diamond cubic Si, selenium–vacancy pair (V_Si–Se_Si), charge 0, spin 1, about C3v symmetry, nucleus: Si with 3 Si at 2.35 to 2.37 Å, with the most spin, mean of 3 alike by HSE06 hybrid DFT (remark: the ground state is unsure) → site spin magnetisation (Voronoi-cell integration) 0.381 electrons, l = 0 projected spin population in the atom's PAW sphere 0.053 electrons, p contribution to the site's PAW-sphere spin magnetisation 0.116 electrons, d contribution to the site's PAW-sphere spin magnetisation 0.001 electrons
4H-SiC, carbon-site vacancy neighboring a titanium substitutional on silicon (V_C–Ti_Si), 4H polytype, charge +1, spin 1/2, on the hexagonal site of C and the quasi-cubic site of Si, about Cs symmetry, nucleus: Si with 3 C at 1.86 to 1.87 Å, 2.82 Å from the atom with the most spin by r2SCAN on HSE06 geometries → site spin magnetisation (Voronoi-cell integration) 0.184 electrons
monoclinic HfO2 (P21/c), interstitial O, charge -1, spin 1/2, about C1 symmetry, nucleus: Hf with 8 O at 2.06 to 2.31 Å, 2.1 Å from the atom with the most spin by HSE06 hybrid DFT (remark: this charge is never the stable one) → site spin magnetisation (Voronoi-cell integration) -0.016 electrons, l = 0 projected spin population in the atom's PAW sphere -0.001 electrons, p contribution to the site's PAW-sphere spin magnetisation -0.001 electrons, d contribution to the site's PAW-sphere spin magnetisation -0.016 electrons
β-Si3N4, nitrogen-site vacancy neighboring silicon on the nitrogen site (V_N–Si_N), charge -3, spin 1/2, on the N site with 3 Si at a mean 1.74 Å and the N site with 3 Si at a mean 1.74 Å, about C1 symmetry, nucleus: Si with 4 N at 1.69 to 1.75 Å, 5.23 Å from the atom with the most spin by DD-PBE0 on HSE06 geometries → site spin magnetisation (Voronoi-cell integration) 0.012 electrons
sinoite (Si2N2O), carbon substitutional on nitrogen (C_N), charge 0, spin 1/2, about C1 symmetry, nucleus: Si with 1 O at 1.62 Å and 3 N at 1.72 to 1.73 Å, 4.44 Å from the atom with the most spin by r2SCAN on HSE06 geometries → site spin magnetisation (Voronoi-cell integration) 0.004 electrons
alpha-quartz SiO2, lead substitutional on silicon (Pb_Si), charge +1, spin 1/2, about C1 symmetry, nucleus: Si with 4 O at 1.58 to 1.70 Å, 1.7 Å from the atom with the most spin by r2SCAN on HSE06 geometries (remark: HSE06, which gave the structure, may spread the hole too far) → site spin magnetisation (Voronoi-cell integration) -0.017 electrons